Calculated properties

HSE06+D3(BJ) gives the bismuth indium telluride BiInTe3 (Cm) (remark: doubtful) an atomic volume of 30.8 Å³ per atom. r²SCAN+SOC predicts that intermetallic Sc4FeBi(001) surface (C2/c) (10.3 Å thick film) has an electronic density of states near the Fermi level (within about 0.2 eV) of 0.894 states/eV per atom. DFT (PBEsol) predicts that v_O⁰ (site 3 of 3) in Ti4CO5 (P-1) (30-atom host supercell, chemical potentials taken from the elemental phases) has a defect formation enthalpy ΔH_f of 5.19 eV. HSE06 hybrid DFT gives v_N⁰ (site 8 of 8) in ordered In0.375Ga0.125Al0.5N (Cm) (periodic cell with 32 atoms) a calculated largest E_g near the Fermi energy of 2.344 eV, a total magnetic moment per cell of 1 Bohr magnetons and a largest on-site spin moment of 0.033 Bohr magnetons. SG4 gives the (100) surface of Cs2AgBiCl6 (I4/m) (15.1 Å film) (remark: doubtful: it includes the strain energy of another functional's geometry) a γ_surf of 0.18 J/m2. DFT (PBEsol) gives a (110) film of cesium sodium titanium chloride Cs2NaTiCl6 (about 11 Å thick, with bromine in place of the outermost chlorine) a largest on-site spin moment of 1.012 Bohr magnetons. r2SCAN meta-GGA predicts that Sc2Zr3Ni2 (C2/m) has a cell length a of 11.09 Å, a b of 3.299 Å, a cell parameter along the c axis of 8.178 Å, a density of 5.773 g/cm^3, an average distance from each atom to its closest neighbor of 2.621 Å and a β angle of the conventional unit cell of 112.4 degrees. r2SCAN meta-GGA predicts that intermetallic YRuZn2(100) surface (I4/mmm) (6.0 Å thick film) has an average distance from each atom to its closest neighbor of 2.726 Å, an extent of the slab's atomic coordinates along the surface normal of 4.597 Å and a minimum nearest-neighbour distance of 2.631 Å. r2SCAN meta-GGA predicts that Ga_Al (next to 4 Al and 8 Pt) in intermetallic Pt4CuAl3 (C2/m) (1/12 substitution) has a ΔE_sub of 1.03 eV. r2SCAN meta-GGA gives a (110) film of manganese rhodium telluride MnRhTe (thickness: approx. 11 Å, indexing: ordered cell) a total magnetic moment per atom of 1.36 μB/atom. DFT (PBEsol) gives NiAs-type cobalt monoantimonide(11-20) surface (9.6 Å thick film) a γ_surf of 1.58 J/m2. HSE06 hybrid DFT gives C_i⁰ in Nb2CSe2 (P-3m1) (periodic cell with 35 atoms) an electronic density of states near the Fermi level (within about 0.4 eV) of 0.222 states/eV per atom. BEEF-vdW predicts that intermetallic ZrPd2Al5(100) surface (I4/mmm) (8.2 Å thick film) (remark: doubtful: it includes the strain energy of another functional's geometry) has a γ_surf of 1.67 J/m2. DFT (PBEsol) gives Y6SbTe3S2(010) surface (C2/m) (12.3 Å thick film) a γ_surf of 1.03 J/m2. r2SCAN meta-GGA gives the strontium palladium silicide SrPdSi (P2_13) an atomic volume of 23.2 Å³ per atom. r²SCAN+D4 predicts that the (101) surface of La2Cu2Ga (P4/mbm) (3.5 Å film) has an electronic density of states near the Fermi level (within about 0.2 eV) of 0.758 states/eV per atom. r2SCAN meta-GGA predicts that Ge substituting for Sn in Ag7Sn (Fm-3m) (1 in 4) has a cell length a of 8.291 Å, an average distance from the dopant site to its 12 nearest neighbors of 2.894 Å and a volume change per atom of -0.895 %. MACE-MPA-0 (machine-learned potential) predicts that v_Zn⁰ (site 1 of 4) in ordered Mg0.375Cd0.125Zn0.5O (P3m1) (48-atom host supercell, chemical potentials taken from the elemental phases) has a defect formation enthalpy ΔH_f of 4.84 eV. PBEsol+DMFT predicts that the tantalum titanium oxide TaTi2O6 (P4_2/mnm) has a largest persistent d-electron local moment in the paramagnet of 0.333 Bohr magnetons and an instantaneous d-shell moment (maximum over sites) of 1.234 Bohr magnetons. r²SCAN+SOC predicts that intermetallic Nb6Mo5Al(001) surface (Immm) (6.8 Å thick film) (remark: doubtful: it includes the strain energy of another functional's geometry) has a γ_surf of 2.86 J/m2. r2SCAN meta-GGA gives v_Br⁰ (site 2 of 2) in potassium strontium tin bromide K2SrSnBr6 (R3) (periodic cell with 30 atoms) a calculated largest E_g near the Fermi energy of 1.997 eV and a calculated E_LUMO − E_HOMO of 1.289 eV. r2SCAN meta-GGA predicts that Re_Cu in triclinic copper(II) tungstate (1/4 substitution) (remark: not the ground state; doubtful: two programs disagree under PBEsol) has a largest on-site spin moment of 1.599 Bohr magnetons. DFT (PBEsol) gives intermetallic FePdNi(100) surface (I4mm) (6.5 Å thick film) a γ_surf of 2.35 J/m2. DFT (PBEsol) predicts that Ta_Nb (8-fold site) in niobium silicide Nb6Si5 (C2/c) (1/24 substitution) has an electronic density of states near the Fermi level (within about 0.4 eV) of 0.528 states/eV per atom. SG4 predicts that intermetallic RhNi4Al5(110) surface (P4/mmm) (8.2 Å thick film) (remark: doubtful: it includes the strain energy of another functional's geometry) has a γ_surf of 1.94 J/m2. r2SCAN meta-GGA gives Zn_Ni (site 1 of 3) in magnesium nickel oxide MgNi2O4 (C2/m) (1/8 substitution) (remark: doubtful: the average over energy may be far from the value at the Fermi level itself, and can even change the other way) an electronic density of states near the Fermi level (within about 0.4 eV) of 0.162 states/eV per atom. HISS gives the (110) surface of hafnium molybdenum oxide HfMoO4 (I4_1/amd) (5.3 Å thick film) an electron affinity of 2.20 eV. DFT (PBEsol) gives the hafnium zirconium tin nitride Hf4ZrSnN8 (Amm2) (remark: doubtful: the cell and its end members may not have kept one structure) a formation energy referenced to the Cmcm phases of Hf2ZrN4 and Hf2SnN4 of -7.051 meV atom⁻¹. PET-MAD-S 1.6 (machine-learned potential) gives FrNa2SbS4(100) surface (I-42m) (3.7 Å thick film) a γ_surf of 0.29 J/m2. HSE06 hybrid DFT predicts that K2NiF4-type potassium tetrafluorozincate(001) surface (13.0 Å thick film) has an E_vac − E_VBM of 6.99 eV. DFT (PBEsol) predicts that GeSi5(010) surface (P2_1/m) (hydrogen-terminated film, 7.7 Å thick) has an E_vac − E_VBM of 4.66 eV. HSE12s gives the (010) surface of indium gallium telluride InGaTe3 (Cc) (19.2 Å thick film) (remark: doubtful: it includes the strain energy of another functional's geometry) a γ_surf of 0.25 J/m2.